When the band of the Al-Cl stretch of Cl bonded to Al and Rh (one mode per cell) at the reacting site after the step AlCl3 → AlCl2* + Cl* on Rh(111) with no preadsorbed species (cell covering 1.0 square nanometres) is calculated with PBEsol (remark: not checked against measurements; the product may have lower forms), the surface-normal component of the infrared intensity per cell is 5.3 km/mol.
When the gas-phase dissociative electron attachment e⁻ + YPhCl2 → YCl2 + Ph⁻ is calculated with CCSD(T)//ωB97X-D3(BJ) (remark: not checked against measurements), the 0 K thermochemical threshold energy is 2.40 eV.
When a tin-on-gallium substitution adjacent to a hydrogen interstitial defect (Sn$_{Ga}$–H$_{i}$) in gallium nitride (charge +1, spin 1/2, about Cs symmetry, nucleus: Ga with 4 N at 1.93 to 1.96 Å, 3.23 Å from the atom with the most spin, mean of 2 alike) is calculated with r²SCAN on HSE06 geometries (remark: this charge is never the stable one; the isotropic part lacks core polarization; in a test radical the isotropic part was over 25% off the all-electron value), the A$_{iso}$(⁶⁹Ga) is -11.3 MHz and the Ga-69 dipolar hyperfine constant A$_{dip}$ (A∥ = A$_{iso}$ + 2A_dip) is -0.54 MHz.
When Zn on Ga's site next to interstitial Li in beta-Ga2O3 (space group C2/m) (in its lowest form at each charge) is calculated with HSE06 (remark: not checked against measurements), the relaxation volume of the defect with charge 0 is 8.7 Å3, the strain derivative of the formation energy in charge state 0 under tensile biaxial strain in the (001) plane is -194 meV/% and the slope of defect formation energy vs. axial tensile strain, uniaxial stress in the [100] direction, q = 0 is -113 meV/%.
We ran rev-vdW-DF2 on the band of the O-H stretch of weakly hydrogen-bonded OH bonded to Si (the highest in wavenumber of 3 such; 2 modes per cell) at the reacting site after the step Zr-O-H* + HfCl4 → Zr-O-HfCl3* + HCl (earlier: ZrCl4 binds at O-H and loses Cl as HCl, then H2O replaces the grafted group's Cl with OH, releasing HCl (three times)) on α-cristobalite SiO$_{2}$(101) with a single-silanol density of 4.9 nm⁻² (cell covering 1.6 square nanometres) (remark: such values missed their lab check in r2SCAN+rVV10; the product may have lower forms) and found that its intensity-weighted mean harmonic frequency is 3613 1/cm.
We ran transition-state theory on RPBE//r²SCAN+rVV10 on the reaction SiCl2(g) + CH3* → CH2(SiHCl2)* (insertion in a surface bond) at a surface Si atom on 3C-SiC(001)-2×1 with H on all other surface sites (H adsorbed on a neighbouring Si atom, 1.52 nm² slab cell) (remark: not checked against measurements) and found that its log rate (base 10, s⁻¹ per free site) with the gas at 1 Torr as the initial state, at 1100 °C is -5.9, its log rate (base 10, s⁻¹ per free site) with the gas at 1 Torr as the initial state, at 1350 °C is -4.6 and its log rate (base 10, s⁻¹ per free site) with the gas at 1 Torr as the initial state, at 1600 °C is -3.6.
When an ordered alloy with Si on 1 of 8 P sites in InP (space group F-43m) (neutral In8P7Si cell of symmetry F-43m, in tension along [111], other stresses relaxed) is calculated with PBEsol, the tensile Cauchy stress σ at a strain of 1% is 0.77 GPa, the tensile Cauchy stress σ at a strain of 2.5% is 1.99 GPa, the tensile Cauchy stress σ at a strain of 5% is 4.16 GPa, the tensile Cauchy stress σ at a strain of 7.5% is 6.40 GPa, the tensile Cauchy stress σ at a strain of 10% is 8.50 GPa and the tensile Cauchy stress σ at a strain of 12.5% is 10.3 GPa.
When a C atom (in C4H13AlN; bonded to 2 H, N and C) of the adsorbed product of the step O-H* + AlH3(NEtMe2) → O-AlH2(NEtMe2)* + H2 on hydroxylated (0001) surface of α-Al$_{2}$O$_{3}$ with a bridging OH density of 15.3 nm⁻² (at a coverage of 0.73/nm²) is calculated with PBEsol ΔSCF on r²SCAN+rVV10 geometries (remark: not checked against measurements; the product may have lower forms), the core-level C 1s binding-energy shift (relative to C bonded to 2 H, N and C in gaseous AlH3(NEtMe2)) is -1.86 eV.
When N migration by the interstitial mechanism in Ti2AlC (space group P63/mmc) (at the highest saddle for diffusion within the (001) plane, N next to 1 Al and 2 Ti) is calculated with r2SCAN (remark: rough, from a coarse k-mesh), the relaxation volume ΔV$_{rel}$ is 3.5 Å3.
When a Si₂Ge≡Ge• centre near the SiO$_{2}$/relaxed Si$_{0.5}$Ge$_{0.5}$(001) interface (1.4 Å into the Si0.5Ge0.5 from interface 1, total charge 0, reaction: Ge-Cl + H2O → Ge-OH + HCl) is calculated with r2SCAN (remark: one path at one site in one model; an end point may not be fully relaxed; more than one step, with one saddle converged; only H's modes are counted; not checked against measurements), the ZPE correction to E$_{a}$,fwd with ordinary hydrogen (protium) is -0.123 eV, the ZPE correction to the forward barrier (D) is -0.087 eV, the ΔE$_{ZPE}$,rev (H) is -0.013 eV, the ΔE$_{ZPE}$,rev (D) is -0.009 eV, the ZPE correction to the reaction energy (H) is -0.109 eV and the reaction ZPE change, products minus reactants, with D is -0.077 eV.
We ran LDA on rescaled PBEsol geometries on the step along [010] on the (100) surface of Co (space group Fm-3m) (unreconstructed, one layer high, from the vicinal (301) surface with terraces 5.2 Å wide) (remark: such dipoles came out smaller than the few measured ones) and found that its dipole moment per step-edge period μ$_{step}$ (positive for a work function decrease) is 0.158 D.
We ran r²SCAN+rVV10 + harmonic transition-state theory on rescaled rev-vdW-DF2 geometries and vibrations on inward diffusion of H at the Al-terminated γ-TiAl(110) surface (indices of the four-atom cell, 1.5 H atoms/nm², from its most stable site up to 2.15 Å deep to that 2.15 to 5 Å deep, no tunneling) (remark: not checked against measurements; the slab may have a lower magnetic state) and found that its decadic logarithm of the 200 °C rate coefficient in s⁻¹ is 6.8, its decadic logarithm of the 300 °C rate coefficient in s⁻¹ is 7.8 and its decadic logarithm of the 400 °C rate coefficient in s⁻¹ is 8.6.
We ran r²SCAN + T-matrix and Boltzmann transport on interstitial Fe in wurtzite AlN (space group P63mc) (charge +3, 1 unpaired electron, no free-carrier scattering, 1e20 defects/cm³, averaged over directions) (remark: this method missed its lab check on dopants that give free carriers; the defect's scattering is probably a little low; leaves out scattering by the defect's spin or reorientation) and found that its 200 K lattice thermal conductivity is 231 W/(m K), its 400 K lattice thermal conductivity is 118 W/(m K) and its 600 K lattice thermal conductivity is 83.6 W/(m K).
We ran r²SCAN+rVV10 on a single Fe adatom at a B step (with a triangular microfacet) of Ag(111) (remark: this method missed its lab check on metal adatoms) and found that its adsorption energy of the adatom attached to the step from the lower terrace, free-atom reference (negative = bound) is -3.184 eV.
When a Zn atom (bonded to 4 O; 3.87 Å from the defect) at an O vacancy holding two H (charge 0; as two H on metals; the missing O was bonded to 1 Ga and 2 Zn; nearest metals Ga at 1.9 Å, Zn at 1.9 Å, Zn at 2.1 Å, Zn at 3.1 Å and Ga at 3.3 Å) in amorphous mixed oxide of indium, gallium and zinc in the atomic proportions 1:1:2 is calculated with LAK on r²SCAN geometries (remark: such values missed their lab check; a learned potential made the glass), the ⁶⁷Zn quadrupole coupling C_Q (eQV_zz/h) is -30.4 MHz.
When a top Zr atom (originally bonded to 6 F; already out on the surface, 6.4 Å from its lattice site) carrying 3 C2H5 (the surface has 3 F fewer) on fluorinated monoclinic ZrO2(-111), with 18.0 F per nm² (in a rebuilt form of the surface, 1.33 nm² cell) is calculated with r²SCAN+rVV10 (remark: the surface has many rebuilt forms, and lower ones may exist; the surface is metastable, as it has a lower form), the q$_{Bader}$(Zr) is 2.33 e, the combined Bader charge of the ligands is -1.47 e, the outward displacement of the Zr atom is 0.04 angstrom, the bond length from the Zr atom to its nearest bonded surface atom is 2.23 angstrom and the number of bonds still linking the Zr atom to the surface is 3.